hybrid DFT (HSE06) gives a substitutional Se impurity at the I site (site 2 of 3) in La6Ge3I5 in P-1 (1 out of 10) a ΔE_sub of -0.04 eV.